Calculated properties

Within r2SCAN, gamma-Ca2SiO4 (Pnma) is found to have a density ρ of 2.98 g/cm^3, an energy relative to the most stable decomposition products of -24 meV per atom and a crystal binding energy relative to isolated atoms of 6.21 eV per atom. In the lab, Ca2SiO4 (Pnma) shows a density of 2.969 g/cm³ (olivine, from X-ray cell).
Within PBEsol, Zr4B2C2O (#164) is found to have a density ρ of 6.73 g/cm^3, an energy relative to the most stable decomposition products of 27 meV per atom and a DOS at the Fermi level of 0.14 per eV per atom.
In6S7 (P21/m) was studied in r2SCAN, where its density ρ equals 4.98 g/cm^3, its energy relative to the most stable decomposition products equals 23 meV per atom and its crystal binding energy relative to isolated atoms equals 3.40 eV per atom.
Mg4GeSi (Cmmm) was studied in r2SCAN, where its density ρ equals 2.22 g/cm^3, its energy relative to the most stable decomposition products equals 217 meV per atom, its crystal binding energy relative to isolated atoms equals 2.63 eV per atom and its DOS at the Fermi level equals 0.09 per eV per atom.
Ba2Fe4OS5 (Pmm2) was studied in r2SCAN, where its density ρ equals 4.31 g/cm^3, its energy relative to the most stable decomposition products equals 52 meV per atom and its crystal binding energy relative to isolated atoms equals 4.69 eV per atom.
PON (Cc) was studied in r2SCAN, where its density ρ equals 2.69 g/cm^3, its energy relative to the most stable decomposition products equals -53 meV per atom and its crystal binding energy relative to isolated atoms equals 4.95 eV per atom.
Within PBEsol, Th5Sn3B (#193) is found to have a density ρ of 10.42 g/cm^3, an energy relative to the most stable decomposition products of 17 meV per atom and a DOS at the Fermi level of 0.89 per eV per atom.
Ag3PTe4 (#31) was studied in r2SCAN+rVV10, where its density ρ equals 6.05 g/cm^3, its energy relative to the most stable decomposition products equals 83 meV per atom and its crystal binding energy relative to isolated atoms equals 2.85 eV per atom.